Simulation summary

Al-substituted N site in an a-HfO2 stack with TiN(001) electrodes on both sides and 5.2 more O per square nanometre, 0.7 Å from the outermost atomic plane of the electrode at interface 1, coordinated by 1 Hf and 5 Ti, 8.6×10¹³ cm⁻² / HSE06 hybrid DFT (remark: one site in one model; the defect moves or rebonds away from this site; includes another atom's leaving its site; includes a wider rearrangement of the stack; only its sign was checked against measurements) / ΔΦB,n (> 0 when the effective work function increases): -0.70 eV